Simulation summary

We ran r2SCAN+rVV10 on LaAcBiN (space group P4/nmm) and found that its V/N is 29 Å³ per atom.

When C6H12Br2N4NiO2 (space group P21/c) is calculated with r2SCAN+rVV10, the conduction-band effective mass is 17.00 m_0.

We ran r²SCAN on ScTiCu4ZnGa (space group P4/mmm) and found that its zz component of the Zn electric-field-gradient tensor in its principal axis system is -0.73 ×10²¹ V/m², its Zn quadrupolar asymmetry parameter ηQ is 0.00, its Zn quadrupolar coupling constant CQ (absolute value) is 2.17 MHz, its highest ν_NQR(Zn) is 0.650 MHz, its zz component of the Ga electric-field-gradient tensor in its principal axis system is 0.85 ×10²¹ V/m² and its Ga quadrupolar asymmetry parameter ηQ is 0.00.

When Ba2V3F10 (space group C2/m) is calculated with r2SCAN+U, the E_f is -3.5 eV/atom.

We ran r²SCAN on Y2Zr3Ni4 intermetallic (space group P21/c) and found that its ρ × λ (worst axis) is 36.4 ×10⁻¹⁶ Ω m².

We ran r²SCAN on magnesium platinum silicide (Mg2Pt3Si5) (space group Cmc21) and found that its unscreened Drude ħω_p is 3.67 eV, its lowest of the three principal unscreened plasma energies is 2.14 eV, its energy of the lowest-lying plasmon is 19.53 eV, its absorptance averaged over the solar spectrum in the opaque limit is 44 %, its T_lum (film thickness 10 nm) is 27 % and its width of the hyperbolic region is 0.00 eV.

We ran r2SCAN+rVV10 on rubidium uranium plutonium telluride (Rb2U2PuTe6) (space group C2/m) and found that its magnitude of the U spin magnetic moment with spin-orbit coupling is 2.35 μ_B and its magnitude of the Pu spin magnetic moment with spin-orbit coupling is 4.80 μ_B.

We ran r²SCAN on zirconium carbide (Zr3C) (space group R-3m) and found that its L* (CIELAB colour) is 68, its a* is 1, its yellowness (b*) is -6 and its CIE 1976 a,b chroma is 6.